{"formula": "ZrMnSi", "sg": "Pnma, orthorhombic", "xc": "r²SCAN", "net magnetic moment [μB per atom]": 0.00}
{"formula": "AgGaO2", "sg": "Pna21", "xc": "r²SCAN", "net magnetic moment [μB per atom]": 0.00}
{"formula": "Rb2Au3Pb", "sg": "Pmma, orthorhombic", "xc": "r²SCAN", "net magnetic moment [μB per atom]": 0.00}
{"formula": "X1-Tm2SiO5", "xc": "r²SCAN", "remark": "4f moments left out", "net magnetic moment [μB per atom]": 0.00}
{"formula": "CuAu-ordered AgInSe2", "sg": "P-4m2, tetragonal", "xc": "HSE", "net magnetic moment [μB per atom]": 0.00}
{"formula": "Li2TiO3", "sg": "C2/m, monoclinic", "xc": "r²SCAN", "net magnetic moment [μB per atom]": 0.00}
{"formula": "HgI7", "sg": "P-1, triclinic", "xc": "r2SCAN+rVV10", "net magnetic moment [μB per atom]": 0.00}
{"formula": "CuAlSnS4", "sg": "Imma, orthorhombic", "xc": "r²SCAN", "net magnetic moment [μB per atom]": 0.00}
{"formula": "CoNiAs2", "sg": "P-3m1, trigonal", "xc": "r²SCAN", "remark": "the magnetic order is undecided", "net magnetic moment [μB per atom]": 0.00}
{"formula": "Ni3WO6", "sg": "R-3, rhombohedral", "xc": "r2SCAN+U", "net magnetic moment [μB per atom]": 0.00}
{"formula": "Mg2Al3B10", "sg": "P6/mmm, hexagonal", "xc": "r²SCAN", "net magnetic moment [μB per atom]": 0.00}
{"formula": "Ta4CoAs", "sg": "I422, tetragonal", "xc": "r2SCAN+rVV10", "net magnetic moment [μB per atom]": 0.00}
{"formula": "Y2MgTe4", "sg": "Fd-3m, cubic", "xc": "HSE", "net magnetic moment [μB per atom]": 0.00}
{"formula": "ThWSi2", "sg": "Pnma, orthorhombic", "xc": "r²SCAN", "net magnetic moment [μB per atom]": 0.00}
{"formula": "Sc4O", "sg": "I4_1/amd, tetragonal", "xc": "r2SCAN+rVV10", "net magnetic moment [μB per atom]": 0.00}
{"formula": "PbSc4Te3", "sg": "I4/mmm, tetragonal", "xc": "r²SCAN", "net magnetic moment [μB per atom]": 0.00}
{"formula": "TeSe2", "sg": "P-3m1", "xc": "r2SCAN+rVV10", "net magnetic moment [μB per atom]": 0.00}
{"formula": "Sr2GeN2", "sg": "Cmce, orthorhombic", "xc": "r2SCAN+rVV10", "net magnetic moment [μB per atom]": 0.00}
{"formula": "Na3Ag2In9", "sg": "Immm", "xc": "r²SCAN", "net magnetic moment [μB per atom]": 0.00}
{"formula": "Ho2V2C3", "sg": "C2/m, monoclinic", "xc": "r²SCAN", "remark": "4f moments left out", "net magnetic moment [μB per atom]": 0.00}
{"formula": "ScFe2B2", "sg": "Cmmm, orthorhombic", "xc": "r²SCAN", "net magnetic moment [μB per atom]": 0.00}
{"formula": "HfNi4P2", "sg": "P4_2/mnm, tetragonal", "xc": "r²SCAN", "net magnetic moment [μB per atom]": 0.00}
{"formula": "ScCu2Al", "sg": "Fm-3m, cubic", "xc": "r²SCAN", "net magnetic moment [μB per atom]": 0.00}
{"formula": "MgVF5", "sg": "C2/c, monoclinic", "xc": "r²SCAN", "remark": "the magnetic order is undecided", "net magnetic moment [μB per atom]": 0.29}
{"formula": "Ta3Te2", "sg": "I4/mmm", "xc": "r2SCAN+D4", "net magnetic moment [μB per atom]": 0.00}
{"formula": "Ca2CoO3", "sg": "Immm, orthorhombic", "xc": "r2SCAN+rVV10", "remark": "the magnetic order is undecided", "net magnetic moment [μB per atom]": 0.17}
{"formula": "Sc6SbSe4", "sg": "Cmcm", "xc": "GGA-PBEsol", "net magnetic moment [μB per atom]": 0.00}
{"formula": "NbNiSi", "sg": "Pnma", "xc": "r²SCAN", "net magnetic moment [μB per atom]": 0.00}
{"formula": "Ba3TaAs3O", "sg": "Pnma, orthorhombic", "xc": "r2SCAN+rVV10", "net magnetic moment [μB per atom]": 0.00}
{"formula": "defect zinc blende Si3P4", "xc": "r2SCANh", "net magnetic moment [μB per atom]": 0.00}
{"formula": "Li3TaO4", "sg": "P2/c", "xc": "r²SCAN", "net magnetic moment [μB per atom]": 0.00}
{"formula": "Pd5Al6", "sg": "Immm", "xc": "r²SCAN", "net magnetic moment [μB per atom]": 0.00}